First-principles data

V3Ga (Fm-3m), element: N; r²SCAN; avg. E_bind of interstitial N: 1.87 eV/atom; relative volume change on filling with nitrogen: 10.1 %; energy of the N-filled structure relative to competing phases: 181 meV atom⁻¹; abs(ΔV) per N atom added: 5.6 Å^3; average binding energy of inserted N: 1.87 eV